Simulation summary

lithium titanium oxide (LiTi8O16) (space group P1) / r²SCAN+U / number of electrons in occupied 3d states per Ti atom: 1.9 / centroid of the occupied Ti 3d PDOS (E_VBM = 0): -5.67 eV / number of electrons in occupied 2p states per O atom: 4.9 / centroid of the occupied O 2p PDOS (E_VBM = 0): -4.99 eV
LaRh4O8 (space group R-3m) / DFT-r2SCAN / plasma frequency: 0.64 eV / rms Fermi velocity ⟨v_F²⟩^(1/2): 1.54 ×10⁵ m/s / product of resistivity and mean free path: 203 ×10⁻¹⁶ Ω m² / minimum plasma energy ħω_p: 0.08 eV / highest plasma frequency ω_p in any direction: 0.78 eV / ρ × λ (best axis): 137 ×10⁻¹⁶ Ω m²
yttrium iron boride (Y2Fe7B3) (space group P6/mmm) / DFT-r2SCAN / number of electrons in occupied 4d states per Y atom: 2.2 / Y 4d-band center vs. E_F (occupied states): -2.55 eV / number of electrons in occupied 3d states per Fe atom: 6.7 / Fe 3d-band center vs. E_F (occupied states): -2.63 eV / number of electrons in occupied 2p states per B atom: 2.8 / B 2p-band center vs. E_F (occupied states): -3.62 eV
intermetallic Cr4Rh3Ir2 (space group C2/m) / DFT-r2SCAN / ΔH_f: -0.17 eV atom⁻¹